Computed values

CeNiAl (space group P-62m), compare: mixture by PBE against the same mixture → energy in PBE above the mixture of its competing phases -79 meV per atom
orthorhombic Na₂CdCl₄ (space group Imma) by DFT (r2SCAN) → energy above competing phases 22 meV/atom
orthorhombic LuRh₂B₂ (space group Fddd) by DFT (r2SCAN) → formation energy -0.71 eV/atom
triclinic CuV₂O₆ (space group P-1) by r2SCAN+U → volume 12.3 Å³/atom
rhombohedral CaHgO₂ (space group R-3m) by DFT (PBE) → formation energy -1.76 eV/atom
orthorhombic K₂CoMn₂S₄ (space group Ibam) by r2SCAN+rVV10 → largest atomic moment 3.96 μB, magnetisation 0.00 T
tetragonal TlBr₂ (space group I4₁/a) by r2SCAN+rVV10 → formation energy -0.71 eV/atom
Ba3Er2O6 (space group R-3c) by hybrid DFT (HSE06) (remark: 4f levels left out) → calculated least direct gap 4.99 eV
orthorhombic TiB (space group Pnma) by DFT (r2SCAN) → shear modulus 202 GPa, Young's modulus 462 GPa; vs measured: Young's modulus 371 GPa
tetragonal K₂NiH₄ (space group I4/mmm) by DFT (r2SCAN) → formation energy -0.26 eV/atom
rhombohedral LuZrNS (space group R3m) by DFT (PBE) → bulk modulus 150 GPa
KBi2FeO6 (space group P21) by DFT (r2SCAN) → volume 13.4 Å³/atom
LaRh2Cu2B (space group Cmm2) by DFT (r2SCAN) → volume 15.0 Å³/atom
β-Nb₂N by derived from the RPA on formation and cohesion (on PBEsol's orbitals) → formation energy per N atom by the RPA -2.92 eV
triclinic MoCl₂ (space group P-1) by r2SCAN+U+rVV10 → formation energy -0.99 eV/atom; vs measured: MoCl2 (amorphous): formation enthalpy -288 kJ/mol (298 K)
CuMnTeO6 (space group C2) by r2SCAN+U → density 5.88 g/cm³, energy above competing phases 21 meV/atom